Computed values

At the r2SCAN+rVV10 level, wurtzite Al0.67Sc0.33N with Y on 16.7% of the cation sites ((0001) film at +2% biaxial strain, one quasi-random Al24Sc16Y8N48 cell) shows a mean bond length of yttrium atoms of 2.260 angstrom.